DFT results

CdZnTe2 in Cm, -3% biaxial strain in the (001) plane by PBEsol -> average volume per atom 30.0 Å^3/atom
Ba₃ZrTi₂O₉ in Amm2, +2% biaxial strain in the (001) plane, other dimensions held by PBEsol (remark: doubtful) -> hole eff. mass (directional harmonic avg.) 1.425 m_e
Mg3Zn2CdS3Se3 in P31m by r2SCAN -> effective mass of electrons 0.18 m_e
ordered W₀.₅Mo₀.₅O₃ in P4mm, -1.5% biaxial strain in the (001) plane by PBE (remark: doubtful) -> c-axis length 4.168 angstrom, shortest center-to-vertex distance in the O coordination polyhedron 1.708 angstrom, strain perpendicular to the (001) plane 2.506 %
SrTiO₃ in P4mm by MACE-MPA-0 (machine-learned potential) -> enthalpy of formation -3.30 eV atom⁻¹ [observed: SrTiO3 (Pm-3m): formation enthalpy -1672.4 kJ/mol (298 K)]
Ca₃CTe in Pm-3m by PET-MAD-S 1.6 (machine-learned potential) -> enthalpy of formation -0.75 eV atom⁻¹
Mn₂SeSO₈ in Amm2, +2% biaxial strain in the (001) plane, other dimensions held by r2SCAN -> hole eff. mass (directional harmonic avg.) 1.234 m_e, largest atomic spin magnetic moment 4.586 μ_B, mean in-plane stress σ∥ (positive = tensile) 3.166 GPa
HfCo₃C₄ in P6₃/m by PBE -> average volume per atom 9.8 Å^3/atom
PtSiCSn in P3m1, -0.75% biaxial strain in the (0001) plane by r2SCAN+rVV10 -> DOS within ~0.2 eV of EF 0.260 states/eV per atom
Na₂Au₄CdS₄ in Ibam by PET-MAD-S 1.6 (machine-learned potential) -> enthalpy of formation -0.62 eV atom⁻¹
SrAl2SnO6 in P4/mmm, at 8 GPa by PBEsol -> DOS within ~0.2 eV of EF 0.210 states/eV per atom
Ni₂PCl in P4mm by rev-vdW-DF2 -> calculated energy band gap 0.00 eV
BaPbZr₂O₆ in Pmm2 by PBEsol -> bulk modulus B 145 GPa
ordered Al₀.₅Ga₀.₅P in P-4m2, -3% biaxial strain in the (001) plane by PBEsol -> average volume per atom 19.6 Å^3/atom
ordered Ga₀.₈Al₀.₂P₀.₄As₀.₆ in I-4m2 by PET-OMat-S (machine-learned potential) -> elastic stiffness constant C44 52.57 GPa
Cu₂AuSn in F-43m by PBEsol -> enthalpy of formation 0.03 eV atom⁻¹